[SevenNet-0 (machine-learned potential)] TaMoCo6 (I4mm): bulk modulus B = 244 GPa
[DFT-PBEsol] CsK2Ag3C6 (C2/m), on the lattice of RbK2Ag3C6: effective mass of electrons = 0.48 m₀
[DFT-r2SCAN] Lu3ScGe4 (Cm), -1% biaxial strain in the (010) plane (remark: doubtful: the average over energy may be far from the value at the Fermi level itself, and can even change the other way): DOS near EF (about ±0.2 eV) = 0.419 states/eV per atom
[PBEsol+SOC] CoCN2 (P63/mmc): DOS near EF (about ±0.2 eV) = 0.381 states/eV per atom
[DFT-PBEsol] beta-SbO2: mean distance between the Sb site and its first-shell neighbors = 2.052 angstrom
[PET-OMat-S (machine-learned potential)] Ba6Au3Sb2As (C2/m), C2/m order: formation energy = -0.9 eV/atom
[optPBE-vdW] B4P2AsSb (P3m1): bulk modulus B = 128 GPa
[rigid-ion Morse (force field)] NiZrO3 (R-3): G_VRH = 64.96 GPa, Young's modulus (Voigt–Reuss–Hill average) = 171.9 GPa, isotropic Poisson ratio (VRH) = 0.323, longitudinal acoustic velocity (polycrystalline average) = 6.665 km/s, transverse elastic wave velocity in the polycrystal = 3.408 km/s, Debye temperature from elastic constants = 499.9 K
[DFT-PBEsol] Na2AlH5 (P4/mmm): orientationally averaged effective hole mass (harmonic average) = 0.897 m₀
[DFT-r2SCAN] BeCuGaSe3 (Cc), +1% (001) biaxial strain: computed band gap Eg = 1.2 eV
[r²SCAN+D3(BJ)] C14H14Cl2CdN2O (P-1): computed band gap Eg = 2.1 eV
[r²SCAN+D3(BJ)] Al2NP (R3m): volume = 15 Å^3/atom
[DFT-r2SCAN] Ga6P2AsSb3 (P3m1): volume = 25 Å^3/atom
[vdW-DF3-opt1] V8W (I4/mmm): computed band gap Eg = 0.0 eV
[vdW-DF2] YNi4InAl2 (R-3m): formation energy = -0.4 eV/atom
[SevenNet-l3i5+D3(BJ) (machine-learned potential)] BiAs7O12 (P1): volume = 15 Å^3/atom